## Ru (112̄2)[11̄00] STGB (hcp), pulled along its normal at 0 K with the lateral lattice held, 44-site bicrystal 4.7 Å across at its narrowest with boundaries 13 Å apart
GGA-PBEsol results
remark: not checked against measurements
relative change in ideal tensile strength versus bulk loaded along the same direction in the primitive cell: -20.4 %